With DFT-r2SCAN, we obtain for NaLa<sub>2</sub>Ir (P4/mmm, tetragonal) (treated as non-magnetic) an atomic volume of 32.6 Å^3/atom.
With rev-vdW-DF2, we obtain for ScIBr2 (C2/m) an atomic volume of 33.0 Å^3/atom.